DFT results

| crystal | symmetry | case | method | remark | lattice thermal conductivity at 300 K (with only the defect's force-constant change) [W/(m K)] |
|---|---|---|---|---|---|
| 4H-SiC | P63mc | ruthenium substitutional on silicon, 4H, hex. Si site, net charge +1, 1 unpaired spin, 1E+20 defects/cc, excl. free-carrier scattering, orientation avg. | PBEsol (partly with r2SCAN force constants) + T-matrix and Boltzmann transport | the same calculation in r2SCAN missed its lab check on dopants that give free carriers; the defect's scattering is probably a little low; leaves out scattering by the defect's spin or reorientation; rough, as its electronic state depends on the k-points; the force constants are rough; sensitive to a small gap between the defect's levels | 281 |